Calculated properties

At the PBE+D3(BJ) level, CrO$_3$ (space group Ama2, #40) (+1.6% biaxial (010) strain at constant perpendicular cell length) shows a strain energy per atom of 0.923 meV atom⁻¹ and a mean biaxial stress (tension positive) of 1.018 GPa.

According to revPBE, ordered Ta$_{0.5}$Nb$_{0.5}$Fe$_2$In (space group R$\bar{3}$m, #166) (ε$_{biax}$ = +1.2% in the (0001) plane) has a strain energy per atom of 4.680 meV atom⁻¹ and a mean biaxial stress (tension positive) of 4.073 GPa.